Computed values

When hexagonal bismuth [P6₃/mmc] is calculated with DFT-PBE, the energy relative to the R-3m structure is 137.1 meV/atom.
When monoclinic HfSnO₄ [P2₁/c] is calculated with LAK (remark: doubtful: it includes the strain energy of another functional's geometry), the energy relative to the R-3m structure is -179.6 meV/atom.
We ran rSCAN on cubic manganese dichloride [Fm3̄m] (remark: not the ground state; doubtful: it includes the strain energy of another functional's geometry) and found that its energy relative to the R-3m structure is 284.7 meV/atom.
We ran revTPSS on tetragonal ordered Hf₀.₅Zr₀.₅O₂ [I4₁/a] (remark: doubtful: it includes the strain energy of another functional's geometry) and found that its energy relative to the R-3m structure is -24.96 meV/atom.
When wurtzite silicon carbide is calculated with DFT (LDA) (remark: doubtful: it includes the strain energy of another functional's geometry), the energy relative to the R-3m structure is -337.6 meV/atom.
When Cs2O [Pnma] is calculated with SevenNet-l3i5+D3(BJ) (machine-learned potential), the energy relative to the R-3m structure is 60.71 meV/atom.
We ran DFT (LDA) on SiSn [Pm-3m] (remark: doubtful: it includes the strain energy of another functional's geometry) and found that its energy relative to the R-3m structure is 177.5 meV/atom.
We ran DFT-PBEsol on tetragonal HfSnSe₄ [I4₁/a] and found that its energy relative to the R-3m structure is -74.38 meV/atom.
We ran DFT (r2SCAN) on tetragonal ordered Ti₀.₅Zr₀.₅O₂ [I4₁/a] (remark: doubtful: it includes the strain energy of another functional's geometry) and found that its energy relative to the R-3m structure is -178.5 meV/atom.
We ran DFT (r2SCAN) on hexagonal PbC [P6₃/mmc] (remark: doubtful: it includes the strain energy of another functional's geometry) and found that its energy relative to the R-3m structure is 958.8 meV/atom.
When AlB2-type calcium disilicide is calculated with DFT-PBE (remark: doubtful: it includes the strain energy of another functional's geometry), the energy relative to the R-3m structure is 81.77 meV/atom.
We ran EAM (force field) on tetragonal Ni₃Cu [I4/mmm] and found that its energy relative to the R-3m structure is -13.65 meV/atom.
We ran DFT-PBEsol on tetragonal silver bismuth disulfide [P4/mmm] and found that its energy relative to the R-3m structure is 98.08 meV/atom.
We ran DFT (r2SCAN) on h-BN-type magnesia (remark: doubtful: it includes the strain energy of another functional's geometry) and found that its energy relative to the R-3m structure is -3.61 meV/atom.
We ran AM05 on hexagonal gallium(III) phosphide [P6₃/mmc] (remark: doubtful: it includes the strain energy of another functional's geometry) and found that its energy relative to the R-3m structure is 264.7 meV/atom.
We ran MACE-MPA-0 (machine-learned potential) on monoclinic lithium nickelate [C2/m] and found that its energy relative to the R-3m structure is -7.21 meV/atom.
When wurtzite SiGe [P63mc] is calculated with SevenNet-0 (machine-learned potential), the energy relative to the R-3m structure is 7.18 meV/atom.
When tetragonal ordered InP₀.₅As₀.₅ [P4̄m2] is calculated with PBE+D2 (remark: doubtful: it includes the strain energy of another functional's geometry), the energy relative to the R-3m structure is -70.05 meV/atom.
We ran PET-OMAD-S (machine-learned potential) on hexagonal PtTe [P6₃/mmc] (remark: doubtful: it includes the strain energy of another functional's geometry) and found that its energy relative to the R-3m structure is 123.3 meV/atom.
When α-ScHO₂ is calculated with r²SCAN+D3(BJ), the energy relative to the R-3m structure is -66.39 meV/atom.
We ran DFT (LDA) on zinc-blende Sn₀.₅Ge₀.₅ (remark: doubtful: it includes the strain energy of another functional's geometry) and found that its energy relative to the R-3m structure is -79.89 meV/atom.
We ran PET-OMat-S (machine-learned potential) on L12 Ni₃Fe and found that its energy relative to the R-3m structure is -71.91 meV/atom.
We ran rev-vdW-DF2 on hexagonal antimony [P6₃/mmc] (remark: doubtful: it includes the strain energy of another functional's geometry) and found that its energy relative to the R-3m structure is 158.7 meV/atom.
We ran DFT (r2SCAN) on hexagonal CaGa₂ [P6/mmm] (P6/mmm symmetry prior to optimization) (remark: doubtful: it includes the strain energy of another functional's geometry) and found that its energy relative to the R-3m structure is -139.8 meV/atom.
We ran DFT-PBEsol on ScGaN2 [Pna21] and found that its energy relative to the R-3m structure is -44.32 meV/atom.